According to HSE, orthorhombic Zr2ZnAl (0 1 0) (Amm2) (slab thickness = 5.0 Å) has a work function φ of 3.28 eV. According to vdW-DF-C09, a (100) film of NbW8 (about 10 Å thick, with Ta for the outermost W) has a work function φ of 3.60 eV. At the GGA-PBEsol level, a (001) slab of ZrAuAl2 (approximately 13 Å thick, indexed in the ordered unit cell, with In on the outermost Al sites) shows a work function φ of 4.12 eV. According to GGA-PBEsol, monoclinic Sc4BBrCl4 (0 1 0) (C2/m) (slab thickness = 7.1 Å) has a work function φ of 2.86 eV. According to r²SCAN+SOC, tetragonal La3Si2C2 (1 0 0) (I4/mmm) (slab thickness = 9.5 Å) has a work function φ of 3.24 eV. According to GGA-PBEsol, the (001) surface of Sn2HgBi2 (P-1) (23.0 Å film) has a work function φ of 4.11 eV. According to r²SCAN, orthorhombic Ru4Ni (0 0 1) (Immm) (slab thickness = 19.6 Å) has a work function φ of 4.40 eV. At the GGA-PBEsol level, tetragonal Sc3Co2Pd (1 1 0) (P4/mmm) (slab thickness = 4.4 Å) shows a work function φ of 3.44 eV. At the GGA-PBEsol level, tetragonal LaCoIrGe2 (1 0 0) (I-4m2) (slab thickness = 4.1 Å) shows a work function φ of 4.01 eV. According to HSE, the (010) surface of PtNiGe2 (P21/m) (7.2 Å film) has a work function φ of 4.70 eV. At the AM05 level, the (100) surface of Cs2RbNbOF5 (I4mm) (9.9 Å film) shows a work function φ of 0.92 eV. According to AM05, a phosphorus dopant on a selenium site (site 2 of 9) in a sheet of HfSn4SSe9 (1 out of 18) (remark: doubtful) has a work function φ of 5.81 eV. According to r²SCAN, tetragonal Sr2PdIn2Sn4 (1 0 1) (I4/mmm) (slab thickness = 5.7 Å) has a work function φ of 3.21 eV. According to GGA-PBEsol, tetragonal CaIr2Zn4 (1 0 1) (I4/mmm) (slab thickness = 4.1 Å) has a work function φ of 4.59 eV. According to DFT-LDA, orthorhombic VCr3 (1 1 0) (Cmcm) (slab thickness = 9.3 Å) has a work function φ of 4.01 eV. At the GGA-PBEsol level, tetragonal AgSn (1 0 0) (I4/m) (slab thickness = 10.6 Å) shows a work function φ of 4.34 eV. At the HSE06+D3(BJ) level, a 2D sheet of monoclinic W2ReS3Se3 (Cm) (1 layer thick) (remark: doubtful) shows a work function φ of 3.66 eV. At the r²SCAN+SOC level, tetragonal SrIr4Ga2Ge4 (0 0 1) (I-42m) (slab thickness = 13.4 Å) shows a work function φ of 4.74 eV. At the GGA-PBEsol level, the (0001) surface of YHg3 (P63/mmc) (9.7 Å film) shows a work function φ of 3.99 eV. At the BLYP level, a (0001) slab of CoNi2 (around 12 Å thick, {111} surface in the parent cubic setting, substitutional Cu on the outermost Ni sites) shows a work function φ of 4.74 eV. At the MS-B86bl level, rhombohedral Sr2CuSi (11-20) (R3m) (slab thickness = 10.4 Å) shows a work function φ of 2.64 eV. At the HSE level, trigonal TiNb3C2P2 (11-20) (P3m1) (slab thickness = 6.5 Å) shows a work function φ of 4.13 eV. At the r²SCAN level, the (010) surface of KRuPb2O6 (P21/c) (9.4 Å film) (remark: doubtful) shows a work function φ of 5.06 eV. At the BEEF-vdW level, tetragonal CoAuSn4 (1 0 1) (P4/mmm) (slab thickness = 14.8 Å) shows a work function φ of 4.37 eV. At the r²SCAN+D3(BJ) level, the (10-10) surface of Sc2BiSe (R-3m) (4.6 Å film) (remark: doubtful) shows a work function φ of 4.22 eV. At the DFT-LDA level, rhombohedral Ag2Cu2In (10-11) (R-3m) (slab thickness = 10.0 Å) shows a work function φ of 4.38 eV. According to BEEF-vdW, tetragonal Ba2Ag6As5 (1 0 1) (I4/mmm) (slab thickness = 13.4 Å) has a work function φ of 4.32 eV. According to r²SCAN+rVV10, tetragonal Ti3Ni5 (1 1 0) (P4/mmm) (slab thickness = 10.8 Å) has a work function φ of 4.42 eV. At the DFT-LDA level, monoclinic Ti3VC2N2 (0 1 0) (C2/m) (slab thickness = 4.5 Å) shows a work function φ of 3.78 eV. At the GGA-PBEsol level, tetragonal CaCu2Al2 (1 0 0) (I4/mmm) (slab thickness = 8.3 Å) shows a work function φ of 3.87 eV. According to r²SCAN+SOC, tetragonal WMoGe4 (1 1 0) (P4/mmm) (slab thickness = 11.7 Å) has a work function φ of 4.31 eV. At the GGA-PBEsol level, rhombohedral Al2B2P3Sb (11-20) (R3m) (slab thickness = 5.5 Å) shows a work function φ of 5.07 eV.